DFT results

formula; space group; case; theory; remark; v_F (Fermi-surface average) [×10⁵ m/s]
α-Pd3Mg; I4/mmm; structure optimized with r2SCAN; PBEsol; -; 4.36
LaIr4B4; P42/n; r2SCAN structure; PBEsol; -; 3.42
Pd2In3; P-3m1; r2SCAN structure; r2SCAN + SOC; -; 10.1
Sc3Ni4Ge4; Immm; r2SCAN structure, axes a < b < c; HSE06; -; 4.72
Ni2Lu Laves phase; -; structure optimized with r2SCAN; PBEsol; -; 3.36
Ni3Te2; P21/m; r2SCAN structure, axes b < a < c; HSE06; -; 5.05
Ru4Al3B2; P4/mmm; r2SCAN structure; r2SCAN + SOC; -; 4.73
hexagonal SnZnLa; P63/mmc; structure optimized with r2SCAN; LAK; -; 4.44
monoclinic Bi6AgS9; C2/m; r²SCAN meta-GGA geometry, axes labelled c, a, b from longest to shortest; r²SCAN; without dispersion, so weakly bound layers or chains may lie too far apart; 7.18
orthorhombic Tl5Ca3; Cmcm; r²SCAN meta-GGA geometry, axes labelled c, a, b from longest to shortest; r²SCAN; -; 5.87
orthorhombic SnNiLa; Pnma; r²SCAN geometry, b < c < a setting; LAK; -; 3.30
orthorhombic SnNiY; Pnma; r²SCAN meta-GGA geometry, axes labelled c, a, b from longest to shortest; HSE06; -; 5.66